Simulation summary

Formula; Symmetry; System; Functional; Remark; Classical barrier to electron trapping by the defect in charge state 0, from configuration-coordinate curves [eV]; Eb (Marcus), electron capture, q = 0 [eV]
monoclinic hafnium(IV) oxide; P21/c, monoclinic; fluorine-for-oxygen substitution, O site type: 3 × Hf at mean 2.08 Å, spin polarization 1 μB at q = 0 and 0 μB at q = -1; HISS; "a lower electronic state was found; such barriers missed their lab check, and real ones can be far lower"; 0.13; 0.13